Relaxed structures from a DFT study of a Si dangling bond (backed by three Si) near the interface of HfSiO4 on Si(001)

They can include metastable forms and reference structures, such as a clean host or a free molecule. Learned potentials proposed many of the starting structures, and made any amorphous part.

A reaction's end (FH5Hf19O88Si123), relaxed in HSE06:
236
Lattice="10.8885 0 0 0 10.8885 0 -1.2979 0.0441 32.6726" pbc="T T T"
O 1.223 3.936 0.117
O 3.596 6.835 0.093
O 9.254 1.438 0.169
Si 4.829 5.792 0.448
Si 0.27 5.223 0.491
Si 5.604 10.291 0.488
Si 8.116 2.512 0.647
Si 10.355 0.358 0.719
Si 2.551 7.939 0.741
Si 7.408 8.727 0.653
Si 2.3 2.89 0.793
Si 9.341 4.195 1.745
Si 6.479 1.274 1.79
Si 6.459 6.907 1.782
Si 3.853 4.178 1.931
Si 3.83 9.549 1.879
Si 9.181 9.6 1.915
Si 1.043 1.425 2.075
Si 1.103 6.749 2.079
Si 7.892 5.515 3.082
Si 5.197 2.717 3.176
Si 10.552 8.193 3.238
Si 2.463 0.009 3.257
Si 7.85 0.056 3.302
Si 10.573 2.858 3.308
Si 5.126 8.163 3.283
Si 2.504 5.45 3.403
Si 6.573 4.118 4.507
Si 3.809 1.404 4.589
Si 9.222 1.444 4.624
Si 9.188 6.832 4.573
Si 1.075 9.539 4.588
Si 6.495 9.549 4.627
Si 1.078 4.116 4.695
Si 3.824 6.849 4.708
Si 10.609 0.047 5.93
Si 5.219 5.449 5.949
Si 5.145 0.041 5.967
Si 2.443 2.726 5.99
Si 7.877 2.795 5.965
Si 10.574 5.505 5.966
Si 2.423 8.213 5.997
Si 7.86 8.185 5.968
Si 1.073 1.371 7.342
Si 6.517 1.411 7.304
Si 3.823 4.111 7.301
Si 9.24 4.134 7.343
Si 1.052 6.851 7.325
Si 3.787 9.578 7.349
Si 9.248 9.566 7.285
Si 6.529 6.817 7.352
Si 7.881 0.031 8.638
Si 2.442 5.479 8.637
Si 2.429 0.032 8.72
Si -0.287 2.754 8.686
Si 5.17 2.763 8.669
Si 7.889 5.474 8.723
Si -0.295 8.217 8.668
Si 5.15 8.194 8.691
Si 3.823 1.414 10.03
Si 9.213 1.383 10.022
Si 1.106 4.125 10.016
Si 3.769 6.829 10.038
Si 9.253 6.865 10.045
Si 6.541 9.563 10.028
Si 6.508 4.105 10.064
Si 1.061 9.539 10.057
Si -0.322 0.018 11.371
Si 5.183 0.049 11.373
Si 7.846 2.711 11.412
Si 2.492 2.793 11.379
Si -0.253 5.498 11.36
Si 5.137 5.483 11.399
Si 2.418 8.177 11.424
Si 7.884 8.203 11.414
Si 1.101 1.39 12.62
Si 9.246 4.127 12.648
Si 3.831 9.569 12.705
Si 6.484 1.364 12.836
Si 3.829 4.133 12.818
Si 1.067 6.812 12.812
Si 6.492 6.842 12.753
Si 9.227 9.569 12.792
Si -0.234 2.767 13.914
Si 2.442 0.052 13.988
Si 7.851 5.41 14.025
Si -0.324 8.181 14.146
Si 5.168 8.257 14.125
Si 5.152 2.756 14.228
Si 2.467 5.485 14.191
Si 7.84 10.871 14.198
Si 9.309 1.458 15.274
Si 1.053 4.045 15.402
Si 9.084 6.831 15.412
Si 1.152 9.569 15.375
Si 3.667 1.39 15.491
Si 3.858 6.884 15.528
Si 6.606 4.083 15.558
Si 6.516 9.499 15.673
Si -0.132 0.198 16.57
Si -0.503 5.31 16.561
Si 5.626 5.886 16.688
Si 8.357 2.974 16.78
Si 2.735 8.536 16.803
Si 4.891 10.796 16.812
Si 2.005 2.446 16.865
Si 7.324 7.55 16.872
O 9.359 4.21 17.218
O 0.898 1.271 17.327
O 3.839 9.65 17.509
H 9.987 10.342 17.594
O 0.305 6.188 17.658
O 5.347 0.816 18.104
O 8.208 2.063 18.094
H 5.243 5.527 18.075
O 2.072 8.212 18.262
O 2.353 2.973 18.354
O 7.636 7.538 18.483
Hf 0.583 7.169 19.291
O 3.149 0.648 19.619
Si 4.78 1.002 19.601
O -0.328 0.452 19.825
O 9.913 8.561 19.764
Hf 3.192 9.419 19.875
Hf 8.828 1.729 19.95
Hf 1.518 2.106 19.978
O 9.812 5.888 20.004
O -0.122 3.26 20.148
O 4.148 7.736 20.064
O 5.083 2.451 20.22
O 4.335 5.053 20.25
O 7.497 0.398 20.302
O 1.948 6.258 20.301
Hf 8.241 7.293 20.35
O 1.267 9.223 20.316
O 8.325 3.644 20.45
Si -0.232 9.845 20.493
O 5.195 10.542 20.468
Si 9.714 4.393 20.718
Si 3.513 6.379 20.718
Si 4.241 3.625 21
O 2.703 3.178 21.083
O 7.586 8.987 21.26
Si 6.616 10.364 21.434
O 7.051 6.23 21.655
O 1.38 0.951 21.88
O 3.163 9.762 22.045
O 9.324 1.655 22.105
O -0.621 9.904 22.053
O 9.96 4.737 22.29
O 3.614 6.597 22.295
O 9.285 7.362 22.34
O 4.901 3.878 22.493
O 5.732 9.244 22.603
Si 2.656 0.293 22.705
O 6.913 0.559 22.654
O 3.816 1.353 22.923
Si 8.015 1.661 23.121
Si 9.655 6.039 23.213
Hf 7.339 8 23.181
Hf -0.19 0.389 23.304
Hf 6.554 5.036 23.316
Hf 4.127 8.196 23.328
O 7.33 3.099 23.367
O 5.732 6.959 23.884
O 8.247 5.895 24.046
O 2.083 7.986 24.03
O 1.838 10.892 24.087
Hf 4.563 2.68 24.193
O 0.035 6.191 24.174
O 8.902 0.985 24.347
O 7.85 9.115 24.661
Si 1.331 6.817 24.883
O -0.242 10.021 24.946
O 5.657 1.303 25.019
O 5.619 4.379 25.159
O 2.418 5.659 25.22
O 3.959 9.203 25.184
O 3.007 3.119 25.325
Hf 1.736 9.431 25.719
Hf 8.856 10.304 25.791
Si 2.518 4.384 26.209
O 0.949 7.681 26.194
Si 5.901 1.091 26.576
Si 4.507 9.27 26.712
O 7.434 0.66 26.911
O 1.07 4.257 26.943
O -1.069 1.163 26.963
O 5.629 8.164 27.084
O 5.046 10.733 27.089
Hf 5.696 4.417 27.2
O 1.202 10.651 27.19
O 5.631 2.492 27.297
O 3.586 4.609 27.44
O 8.975 9.172 27.415
O 3.143 9.11 27.544
O 7.616 4.708 27.73
Si 0.203 0.768 27.823
O 1.113 2.006 28.416
Si 5.785 7.645 28.636
Hf 8.406 1.067 28.667
O 5.181 6.134 28.658
Hf 0.593 4.087 28.785
O 9.557 3.193 28.879
Si 8.471 8.877 28.911
Si 8.647 4.58 28.958
O 7.372 7.672 28.998
O 3.515 0.84 29.097
O -0.935 5.591 29.063
O -0.591 0.278 29.182
O 7.841 10.251 29.474
Si 2.286 1.69 29.602
O 5.236 3.794 29.551
O 1.611 5.711 29.635
O 4.895 8.556 29.604
Hf 3.667 5.039 29.715
Hf 3.349 9.778 29.71
O 7.173 2.061 29.761
O -1.093 8.489 29.832
O 2.39 3.305 29.896
O 1.611 8.786 29.953
O 7.707 4.531 30.312
Si 6.523 3.354 30.419
Hf 0.183 7.014 30.42
O 1.547 0.68 30.636
Hf 0.177 10.099 30.764
H 7.431 5.645 31.414
O 3.942 5.38 31.599
O 3.839 10.278 31.601
O -0.908 6.06 31.734
H 6.5 8.512 31.923
O 6.129 3.166 31.959
O 0.398 8.418 32.071
O -1.047 10.788 32.077
F 7.121 6.15 32.155
H 1.706 2.228 32.376

A reaction's end (FH5Hf19O88Si123), relaxed in HSE06:
236
Lattice="10.8885 0 0 0 10.8885 0 -1.2979 0.0441 32.6726" pbc="T T T"
O 1.179 3.933 0.117
O 3.595 6.827 0.112
O 9.285 1.476 0.206
Si 0.242 5.234 0.476
Si 4.814 5.772 0.456
Si 5.58 10.226 0.475
Si 10.356 0.356 0.72
Si 8.108 2.518 0.651
Si 2.541 7.932 0.739
Si 7.407 8.647 0.702
Si 2.267 2.889 0.778
Si 6.467 1.24 1.759
Si 9.318 4.2 1.756
Si 6.433 6.856 1.84
Si 3.834 4.156 1.925
Si 3.819 9.525 1.895
Si 9.184 9.584 1.915
Si 1.043 1.412 2.078
Si 1.093 6.737 2.075
Si 7.883 5.489 3.123
Si 5.187 2.687 3.158
Si 10.551 8.179 3.244
Si 7.831 0.036 3.291
Si 10.569 2.852 3.302
Si 5.112 8.154 3.309
Si 2.46 10.888 3.266
Si 2.495 5.437 3.399
Si 6.555 4.081 4.515
Si 3.806 1.392 4.593
Si 9.213 1.429 4.61
Si 9.184 6.825 4.587
Si 1.071 9.525 4.593
Si 6.49 9.538 4.639
Si 1.071 4.106 4.696
Si 3.812 6.826 4.718
Si 10.601 0.037 5.926
Si 5.138 0.029 5.976
Si 2.437 2.716 5.99
Si 7.87 2.769 5.968
Si 5.211 5.427 5.954
Si 10.569 5.493 5.972
Si 2.416 8.199 6.003
Si 7.855 8.175 5.979
Si 1.066 1.36 7.34
Si 6.512 1.395 7.313
Si 3.814 4.096 7.308
Si 9.232 4.117 7.341
Si 1.045 6.838 7.332
Si 9.243 9.558 7.29
Si 6.522 6.802 7.353
Si 3.781 9.564 7.353
Si 7.876 0.019 8.647
Si 2.436 5.468 8.644
Si 2.422 0.021 8.72
Si -0.292 2.742 8.686
Si 5.164 2.751 8.673
Si 7.884 5.461 8.723
Si -0.3 8.208 8.672
Si 5.145 8.18 8.693
Si 3.816 1.403 10.032
Si 9.209 1.374 10.026
Si 1.099 4.113 10.019
Si 3.764 6.819 10.042
Si 9.246 6.854 10.045
Si 6.536 9.549 10.032
Si 6.503 4.095 10.066
Si 1.055 9.53 10.06
Si 5.178 0.038 11.375
Si 7.842 2.702 11.414
Si 2.488 2.784 11.381
Si -0.258 5.49 11.361
Si 5.134 5.475 11.402
Si 2.414 8.169 11.426
Si 7.88 8.192 11.417
Si -0.325 10.898 11.374
Si 1.097 1.382 12.623
Si 9.241 4.12 12.65
Si 3.827 9.56 12.708
Si 6.48 1.356 12.836
Si 3.825 4.125 12.82
Si 1.063 6.804 12.813
Si 6.488 6.834 12.757
Si 9.223 9.561 12.793
Si -0.237 2.762 13.914
Si 2.44 0.046 13.989
Si 7.848 5.404 14.028
Si -0.327 8.174 14.147
Si 5.165 8.25 14.128
Si 5.149 2.75 14.228
Si 2.465 5.48 14.192
Si 7.837 10.864 14.198
Si 9.305 1.452 15.273
Si 1.049 4.042 15.401
Si 9.081 6.826 15.415
Si 1.149 9.563 15.375
Si 3.665 1.386 15.49
Si 3.855 6.879 15.531
Si 6.603 4.078 15.559
Si 6.513 9.494 15.675
Si -0.136 0.193 16.567
Si -0.504 5.308 16.563
Si 5.624 5.882 16.69
Si 8.355 2.97 16.779
Si 2.733 8.535 16.804
Si 4.89 10.795 16.813
Si 2.002 2.442 16.863
Si 7.321 7.546 16.875
O 9.357 4.206 17.217
O 0.896 1.266 17.317
O 3.838 9.65 17.507
H 9.984 10.339 17.594
O 0.305 6.185 17.659
O 5.347 0.818 18.102
O 8.206 2.058 18.09
H 5.24 5.52 18.076
O 2.35 2.971 18.349
O 2.069 8.214 18.262
O 7.635 7.538 18.485
Hf 0.584 7.171 19.292
O 3.152 0.655 19.617
Si 4.782 1.008 19.6
O -0.325 0.456 19.821
O 9.916 8.566 19.761
Hf 8.831 1.732 19.948
Hf 3.193 9.427 19.881
Hf 1.522 2.115 19.983
O 9.813 5.892 20.004
O -0.117 3.267 20.149
O 4.149 7.743 20.06
O 5.086 2.458 20.217
O 4.341 5.061 20.248
O 7.499 0.402 20.3
O 1.951 6.262 20.301
O 1.268 9.227 20.318
O 8.327 3.648 20.441
Hf 8.242 7.298 20.353
Si -0.23 9.85 20.491
O 5.198 10.549 20.468
Si 9.714 4.397 20.717
Si 3.517 6.386 20.717
Si 4.249 3.633 21
O 2.709 3.189 21.081
O 7.59 8.994 21.26
Si 6.619 10.371 21.435
O 7.055 6.237 21.657
O 1.385 0.96 21.875
O 3.167 9.773 22.044
O -0.62 9.913 22.05
O 9.327 1.664 22.097
O 9.956 4.742 22.289
O 3.619 6.607 22.293
O 9.291 7.369 22.339
O 4.907 3.888 22.493
O 5.736 9.253 22.601
Si 2.66 0.305 22.705
O 6.916 0.571 22.651
O 3.818 1.367 22.922
Si 8.019 1.673 23.116
Si 9.66 6.046 23.212
Hf 7.345 8.009 23.184
Hf -0.187 0.4 23.3
Hf 6.559 5.044 23.324
Hf 4.132 8.206 23.328
O 7.34 3.113 23.363
O 5.736 6.97 23.885
O 8.252 5.909 24.048
O 2.088 7.994 24.028
O 1.838 10.905 24.084
Hf 4.559 2.696 24.196
O 0.046 6.194 24.167
O 8.909 1.001 24.34
O 7.851 9.135 24.655
Si 1.337 6.825 24.881
O -0.24 10.034 24.939
O 5.654 1.32 25.019
O 5.624 4.388 25.163
O 2.43 5.674 25.225
O 3.959 9.229 25.171
O 3.005 3.132 25.329
Hf 1.733 9.443 25.713
Hf 8.859 10.321 25.787
Si 2.524 4.398 26.215
O 0.947 7.692 26.188
Si 5.904 1.105 26.576
Si 4.507 9.286 26.699
O 7.441 0.682 26.898
O 1.072 4.277 26.943
O -1.059 1.19 26.951
O 5.618 8.169 27.063
O 5.053 10.744 27.087
Hf 5.71 4.43 27.212
O 1.2 10.661 27.189
O 5.637 2.503 27.304
O 3.59 4.612 27.45
O 8.996 9.175 27.395
O 3.136 9.124 27.524
O 7.625 4.727 27.738
Si 0.207 0.788 27.817
O 1.127 2.021 28.409
Si 5.782 7.661 28.619
Hf 8.412 1.117 28.653
O 5.177 6.151 28.651
Hf 0.599 4.103 28.785
O 9.571 3.222 28.876
Si 8.471 8.896 28.887
Si 8.647 4.609 28.983
O 7.369 7.7 28.963
O 3.519 0.836 29.112
O -0.922 5.616 29.065
O -0.593 0.307 29.176
O 7.85 10.282 29.428
Si 2.29 1.696 29.602
O 5.259 3.821 29.562
O 4.882 8.578 29.573
Hf 3.681 5.043 29.718
O 1.616 5.72 29.652
Hf 3.32 9.767 29.686
O 7.194 2.101 29.766
O -1.108 8.511 29.829
O 2.401 3.31 29.901
O 1.573 8.783 29.915
O 7.733 4.564 30.329
Si 6.565 3.411 30.431
Hf 0.164 7.022 30.401
O 1.539 0.685 30.629
Hf 0.164 10.107 30.75
H 6.486 10.674 31.08
H 6.123 0.276 31.506
O 3.957 5.385 31.612
O 3.748 10.184 31.617
O -0.931 6.095 31.742
F 6.626 8.193 31.933
O 6.141 3.187 31.965
O 0.412 8.431 32.066
O -1.064 10.784 32.072
H 1.664 2.237 32.35
